Simulation summary

formula & symmetry & method & mean Bader basin volume V$_{Bader}$ of Sc [Å³] & mean Bader basin volume V$_{Bader}$ of Co [Å³] & mean Bader basin volume V$_{Bader}$ of Zn [Å³] \\
\hline
tetragonal Zn$_{3}$CoSc$_{4}$ & #123 & r2SCAN & 11.9 & 22.4 & 24.0 \\